Q: What does PBEsol ΔSCF on r2SCAN+rVV10 geometries give for a surface C atom (bonded to 3 H, and to C of the adsorbate; 1.4 Å below the adsorbate-free surface's top heavy atom) beside reacted HCOOH (turned into C2H5O2 (with CH3 from the slab, on Si)) on α-cristobalite SiO₂ (101) with a trimethylsiloxy grafting density of 2.4 nm⁻² and a surface OH density of 2.4 nm⁻² (surface concentration Γ = 0.61 nm⁻²) (remark: its lab check passed, but had no case like this; one of several forms of this termination; other products may be lower)?
A: The core-level C 1s binding energy (from the vacuum level of the adsorbate-free surface, calibrated to one measured line) is 289.40 eV.

Q: What does r2SCAN on HSE06 geometries give for the O–O complex (Oᵢ–Oᵢ) in monoclinic zirconia [P2₁/c] (charge +1, spin 1/2, about C1 symmetry, nucleus: O with 3 Zr at 2.06 to 2.14 Å and 1 O at 2.28 Å, 2.28 Å from the atom with the most spin) (remark: in a test radical the isotropic part was over 25% off the all-electron value)?
A: The isotropic ¹⁷O hyperfine coupling a is -27.6 MHz and the axial ¹⁷O hyperfine coupling b (A∥ = a + 2b) is -20.0 MHz.